[r2SCAN meta-GGA] AuMg2Pd (space group P4/mmm): unscreened Drude plasma frequency ħω_p = 7.87 eV, first (lowest) plasmon energy = 13.68 eV, Q_LSP (−ε′/ε″) at 633 nm = 1.7, fraction of incident sunlight absorbed by an opaque specimen = 18 %, visible light transmittance of a 10 nm film = 33 %, hyperbolic spectral bandwidth Δ(ħω) = 0.00 eV
[r2SCAN meta-GGA] In5Ir2Zr4 (space group P2/m): unscreened Drude plasma frequency ħω_p = 3.42 eV, minimum unscreened ħω_p over polarizations = 2.14 eV, first (lowest) plasmon energy = 13.67 eV, fraction of incident sunlight absorbed by an opaque specimen = 42 %, visible light transmittance of a 10 nm film = 21 %, hyperbolic spectral bandwidth Δ(ħω) = 0.00 eV
[r2SCAN meta-GGA] InNi4Zn8 (space group I4/mmm): unscreened Drude plasma frequency ħω_p = 6.42 eV, minimum unscreened ħω_p over polarizations = 4.73 eV, first (lowest) plasmon energy = 12.71 eV, Q_LSP (−ε′/ε″) at 633 nm = 0.12, fraction of incident sunlight absorbed by an opaque specimen = 34 %, visible light transmittance of a 10 nm film = 26 %
[r2SCAN meta-GGA] Fe7Ni2 (space group P-3m1): unscreened Drude plasma frequency ħω_p = 6.54 eV, minimum unscreened ħω_p over polarizations = 6.45 eV, first (lowest) plasmon energy = 7.04 eV, Q_LSP (−ε′/ε″) at 633 nm = 0.40, fraction of incident sunlight absorbed by an opaque specimen = 34 %, visible light transmittance of a 10 nm film = 24 %